DFT results

Hf2WTiO8 (space group Cmmm) by PET-OMat-S (machine-learned potential) → volume 12.2 Å3/atom